Simulation summary

chd adsorbed on Ru(0001) precovered with 1.3 hfac per nm², 1.59 nm² cell, chd: 1,3-cyclohexadiene, hfac: hexafluoroacetylacetonate | rev-vdW-DF2 (remark: this method missed its lab check on clean surfaces) | adsorption energy (negative values indicate binding): -2.75 eV